We ran DD-r2SCAN on the Si–Ta complex (Si_{Hf}–Ta_{Hf}) in monoclinic HfO2 in P21/c, monoclinic (charge-state-specific ground-state geometry) (remark: the supercell may bias an open shell's anisotropy; not checked against measurements) and found that its minimum principal component of the elastic dipole tensor for q = 0 (positive = expansive) is -8.8 eV, its median of the three elastic dipole tensor eigenvalues for the defect with charge 0 (positive when the crystal tends to expand) is -0.2 eV and its highest principal component of the elastic dipole tensor, P_max (charge state 0, positive for expansion of the host) is 1.8 eV.
When the C–Cl complex (C_{Al}–Cl_{O}) in corundum (Al2O3) (charge-state-specific ground-state geometry) is calculated with DFT-HSE06 (remark: not checked against measurements), the minimum principal component of the elastic dipole tensor, charge state +2, Fermi level at the valence band maximum (positive for expansion) is 6.2 eV, the elastic dipole tensor, middle principal component, q = +2, EF at VBM, positive if the defect expands the lattice is 15.4 eV and the largest principal elastic dipole component, q = +2, Fermi level referenced to and set at the VBM (positive sign for lattice dilation) is 47.3 eV.
We ran DFT-HSE06 on the As–Be complex (As_{Ga}–Be_{Ga}) in zinc-blende GaAs in F-43m, cubic (charge-state-specific ground-state geometry) and found that its minimum principal component of the elastic dipole tensor, charge state +1, Fermi level at the valence band maximum (positive for expansion) is -4.2 eV, its elastic dipole tensor, middle principal component, q = +1, EF at VBM, positive if the defect expands the lattice is -4.1 eV and its largest principal elastic dipole component, q = +1, Fermi level referenced to and set at the VBM (positive sign for lattice dilation) is -3.7 eV.